Calculated properties

(-111)-oriented monoclinic ZrO2 after surface hydroxylation (4.5 × 10¹⁴ OH/cm² in bridging sites), surface Zr atom (bonded to 6 O; 1.9 Å below the adsorbate-free surface's top heavy atom) beside the adsorbed product of the step O-H* + (O)2Zr(NMe2)2* → (O)3Zr(NMe2)* + HNMe2 (earlier: Zr(NMe2)4 binds at O-H and loses NMe2 as HNMe2, then the grafted group loses NMe2 as HNMe2 to another O-H), adsorbate coverage of 0.75 per nm² / PBEsol ΔSCF on r2SCAN+rVV10 geometries (remark: its lab check passed, but had no case like this; the product may have lower forms; less sure for a transition metal in a compound) / core-level Zr 3d5/2 binding-energy shift (relative to the substrate's own line): -0.05 eV